DFT results

Ba2Nb2O8Sr (space group R-3m) | WC (remark: doubtful: it includes the strain energy of another functional's geometry) | energy of formation -2.94 eV per atom